DFT results

At the vdW-DF2 level, PtIrB4 [Pmm2] (remark: doubtful: it includes the strain energy of another functional's geometry) shows a mixing energy relative to IrB2 and PtB2 in the Pmmn structure of 17.10 meV/atom.